Simulation summary

LAK on r²SCAN geometries gives a Zn atom (bonded to 4 O; 2.57 Å from the defect) at an O vacancy holding two H (charge +2; as one H on metal and a hydroxyl; the missing O was bonded to 2 In and 2 Zn; nearest metals In at 2.1 Å, In at 2.2 Å, Zn at 2.6 Å, Zn at 3.1 Å and Zn at 3.2 Å) in amorphous In-Ga-Zn oxide (In:Ga:Zn = 2:1:3) (remark: such values missed their lab check; a learned potential made the glass) an electric quadrupole interaction constant C_Q(⁶⁷Zn) of -23.1 MHz.
DFT (r2SCAN) predicts that a Zn atom (bonded to 4 O; 3.98 Å from the defect) at interstitial H (charge +1; as a hydroxyl; nearest metals Ga at 2.4 Å, Ga at 2.5 Å, Zn at 2.6 Å, Zn at 2.7 Å and Ga at 2.9 Å) in amorphous InGaZnO_x (In/Ga/Zn molar ratio 1/3/6) (remark: such values missed their lab check; a learned potential made the glass) has an electric quadrupole interaction constant C_Q(⁶⁷Zn) of 27.3 MHz and an EFG asymmetry parameter η of 0.26.
DFT (r2SCAN) predicts that a Zn atom (bonded to 4 O; 3.49 Å from the defect) at interstitial H (charge -1; as H on metal; nearest metals Zn at 1.7 Å, Zn at 1.7 Å, Ga at 2.5 Å, Ga at 3.1 Å and Ga at 3.3 Å) in amorphous Ga-Zn-O with Ga:Zn = 2:1 (remark: such values missed their lab check; a learned potential made the glass; usually not the lowest form at this charge; includes a lasting rearrangement of the glass; the sign means little, as η is near 1) has an electric quadrupole interaction constant C_Q(⁶⁷Zn) of -13.7 MHz and an EFG asymmetry parameter η of 0.97.
LAK on r²SCAN geometries gives a Zn atom (bonded to 4 O; 3.34 Å from the defect) at an O vacancy (charge 0; the missing O was bonded to 1 Ga and 3 Zn; nearest metals Ga at 1.5 Å, Zn at 1.6 Å, Zn at 2.7 Å, Zn at 2.8 Å and Zn at 3.1 Å) in amorphous Ga-Zn-O with Ga:Zn = 1:5 (remark: such values missed their lab check; a learned potential made the glass) an electric quadrupole interaction constant C_Q(⁶⁷Zn) of -17.5 MHz.
LAK on r²SCAN geometries gives a Zn atom (bonded to 4 O; 3.75 Å from the defect) at an O vacancy with one H 3.2 Å away (charge -1; as H on metal; the missing O was bonded to 1 In, 1 Ga and 1 Zn; the metals nearest to the vacant site are In at 1.7 Å, In at 2.0 Å, In at 2.3 Å, Zn at 2.3 Å and Zn at 3.7 Å) in amorphous In-Ga-Zn oxide (In:Ga:Zn = 5:1:6) (remark: such values missed their lab check; a learned potential made the glass; the structure isn't a minimum in HSE06; metals trap two of the electrons, and in HSE06 such forms are almost never as stable as charge +1) an electric quadrupole interaction constant C_Q(⁶⁷Zn) of -15.0 MHz.
LAK on r²SCAN geometries gives a Zn atom (bonded to 4 O; 3.88 Å from the defect) at an O vacancy with one H 3.0 Å away (charge -1; as H on metal; the missing O was bonded to 1 In, 1 Ga and 1 Zn; the metals nearest to the vacant site are Zn at 1.6 Å, In at 2.0 Å, Ga at 2.5 Å, Zn at 3.1 Å and Zn at 3.5 Å) in a-InGaZnO₄ model prepared by cooling at 270 K/ps (remark: such values missed their lab check; a learned potential made the glass; it may ionize in a larger cell; metals trap two of the electrons, and in HSE06 such forms are almost never as stable as charge +1; includes a lasting rearrangement of the glass; the sign means little, as η is near 1) an electric quadrupole interaction constant C_Q(⁶⁷Zn) of 30.0 MHz.
DFT (r2SCAN) gives a Zn atom (bonded to 4 O; 3.79 Å from the defect) at an O vacancy (charge +2; the missing O was bonded to 4 Zn; nearest metals Zn at 2.2 Å, Zn at 2.5 Å, Zn at 2.6 Å, Ga at 3.3 Å and Ga at 3.6 Å) in amorphous InGaZnO_x (In/Ga/Zn molar ratio 1/1/2) (remark: such values missed their lab check; a learned potential made the glass) an electric quadrupole interaction constant C_Q(⁶⁷Zn) of 21.7 MHz and an EFG asymmetry parameter η of 0.49.
LAK on r²SCAN geometries gives a Zn atom (bonded to 4 O; 2.39 Å from the defect) at interstitial H (charge +1; as a hydroxyl; nearest metals Zn at 2.3 Å, Zn at 2.4 Å, Ga at 2.4 Å, Ga at 2.5 Å and In at 3.0 Å) in amorphous InGaZnO_x (In/Ga/Zn molar ratio 2/3/1) (remark: such values missed their lab check; a learned potential made the glass) an electric quadrupole interaction constant C_Q(⁶⁷Zn) of 10.8 MHz.
LAK on r²SCAN geometries gives a Zn atom (bonded to 4 O; to 3 O without the defect; 2.40 Å from the defect) at interstitial H (charge -1; as a hydroxyl; nearest metals Zn at 2.4 Å, Zn at 2.4 Å, Ga at 2.8 Å, In at 2.9 Å and Ga at 3.0 Å) in amorphous InGaZnO_x (In/Ga/Zn molar ratio 2/1/1) (remark: such values missed their lab check; a learned potential made the glass; it may ionize in a larger cell; metals trap two of the electrons, and in HSE06 such forms are almost never as stable as charge +1; the sign means little, as η is near 1) an electric quadrupole interaction constant C_Q(⁶⁷Zn) of 26.4 MHz.
LAK on r²SCAN geometries predicts that a Zn atom (bonded to 4 O at 1.93 to 2.14 Å) in amorphous In-Zn-O with In:Zn = 1:3 (defect-free, melt-quenched sample 7) (remark: such values missed their lab check; a learned potential made the glass) has an electric quadrupole interaction constant C_Q(⁶⁷Zn) of 20.9 MHz.
HSE06 on r²SCAN geometries predicts that a Zn atom (bonded to 4 O; 3.64 Å from the defect) at interstitial H (charge -1; as H on metal; nearest metals Ga at 1.5 Å, Zn at 2.1 Å, Ga at 2.7 Å, Zn at 2.9 Å and Ga at 3.1 Å) in amorphous Ga-Zn-O with Ga:Zn = 1:1 (remark: such values missed their lab check; a learned potential made the glass; usually not the lowest form at this charge) has an electric quadrupole interaction constant C_Q(⁶⁷Zn) of -21.0 MHz.
HSE06 on r²SCAN geometries predicts that a Zn atom (bonded to 4 O; 2.28 Å from the defect) at an O vacancy with one H 3.6 Å away (charge -1; as H on metal; the missing O was bonded to 2 In and 2 Zn; the metals nearest to the vacant site are In at 1.8 Å, In at 2.1 Å, Zn at 2.3 Å, Zn at 2.4 Å and In at 3.5 Å) in amorphous InGaZnO_x (In/Ga/Zn molar ratio 1/1/4) (remark: such values missed their lab check; a learned potential made the glass; it may ionize in a larger cell; metals trap two of the electrons, and in HSE06 such forms are almost never as stable as charge +1) has an electric quadrupole interaction constant C_Q(⁶⁷Zn) of 22.4 MHz.